Simulation summary

Within r2SCAN+rVV10, Mg5P2Te2 [P21/m] is found to have a calculated density of 3.24 g cm⁻³, an energy above the lowest-energy combination of other phases of 71 meV/atom and a cohesive energy of 3.19 eV per atom.
NiCa3Si6 [R3m] was studied in DFT-r2SCAN, where its calculated density equals 2.82 g cm⁻³ and its total density of states (TDOS) at EF equals 0.257 per eV per atom.
Within r2SCAN+U+rVV10, TiGa2O4Se [Pbcm] is found to have a calculated density of 4.83 g cm⁻³ and an energy above the lowest-energy combination of other phases of 74 meV/atom.
Within DFT-r2SCAN, RuOs2O6 [P42/mnm] is found to have a calculated density of 10.08 g cm⁻³, an energy above the lowest-energy combination of other phases of -4 meV/atom, a cohesive energy of 5.52 eV per atom and a total density of states (TDOS) at EF of 0.38 per eV per atom.
Within r2SCAN+rVV10, SbSe2 [C2/m] (NSP calculation) is found to have a calculated density of 5.27 g cm⁻³ and a cohesive energy of 2.95 eV per atom.
Within r2SCAN+U, GaSc2FeCoO7 [Pmma] is found to have a calculated density of 4.73 g cm⁻³ and an energy above the lowest-energy combination of other phases of 34 meV/atom.
SrF2 [Amm2] was studied in DFT-r2SCAN, where its calculated density equals 4.76 g cm⁻³, its energy above the lowest-energy combination of other phases equals 31 meV/atom and its cohesive energy equals 5.39 eV per atom. In the lab, SrF2 (Fm-3m) shows a density of 4.24 g/cm³ (293 K) and a cohesive energy of 5.3 eV per atom.
MgLu2CeN4 [Cmmm] was studied in DFT-r2SCAN, where its calculated density equals 8.76 g cm⁻³, its energy above the lowest-energy combination of other phases equals 47 meV/atom and its cohesive energy equals 5.83 eV per atom.
Ti2SeS2 [C2/m] was studied in r2SCAN+rVV10, where its calculated density equals 4.37 g cm⁻³, its energy above the lowest-energy combination of other phases equals -6 meV/atom, its cohesive energy equals 5.32 eV per atom and its total density of states (TDOS) at EF equals 0.35 per eV per atom.
Within DFT-r2SCAN, Be5Ni4Co [R-3m] is found to have a calculated density of 6.54 g cm⁻³, an energy above the lowest-energy combination of other phases of 6 meV/atom, a cohesive energy of 4.67 eV per atom and a total density of states (TDOS) at EF of 0.19 per eV per atom.
Within r2SCAN+rVV10, Zn2OSe [P4/nmm] is found to have a calculated density of 5.16 g cm⁻³, an energy above the lowest-energy combination of other phases of 312 meV/atom and a cohesive energy of 3.16 eV per atom.
Within DFT-r2SCAN, BiTa6Sb [Pm-3] is found to have a calculated density of 15.74 g cm⁻³, an energy above the lowest-energy combination of other phases of 134 meV/atom, a cohesive energy of 6.55 eV per atom and a total density of states (TDOS) at EF of 0.30 per eV per atom.